At the HSE06 level, Sr9Ni7O21 (R-3c) shows an electronic dielectric constant of 4.72, a refractive index n of 2.17, a birefringence of 0.358, a reflectance in the transparent region below the gap of 0.137 and an electronic polarisability of 61.3 Å³ per formula unit.

At the r2SCAN level, La2MgPdO6 (P21/c, monoclinic) shows an electronic dielectric constant of 5.51, an ionic dielectric constant of 14.5, a refractive index n of 2.35, a birefringence of 0.031, a reflectance in the transparent region below the gap of 0.162 and an electronic polarisability of 17.7 Å³ per formula unit.

At the r2SCAN level, SmB3O6 (C2/c, monoclinic) shows an electronic dielectric constant of 3.15, an ionic dielectric constant of 5.31, a refractive index n of 1.78, a birefringence of 0.088, a reflectance in the transparent region below the gap of 0.078 and an electronic polarisability of 9.87 Å³ per formula unit.

According to r2SCAN, Ti2Pd2GaSb (I-42d) has an electronic dielectric constant of 21.9, an ionic dielectric constant of 5.35, a refractive index n of 4.68, a birefringence of 0.009, a reflectance in the transparent region below the gap of 0.420 and an electronic polarisability of 23.2 Å³ per formula unit.